compound & symmetry & case & functional & cell volume per atom [Å^3/atom] \\
\hline
CdZnNI & R3m & - & PET-OMat-S (machine-learned potential) & 19 \\
VWS4 & Cm & - & PBE+D3(BJ) & 17 \\
orthorhombic TiV$_{2}$NbSe$_{8}$ & Cmm2 & - & PBEsol & 21 \\
Ge2HfZrO6 & P4/mmm & at 10 GPa & SevenNet-l3i5 (machine-learned potential) & 13 \\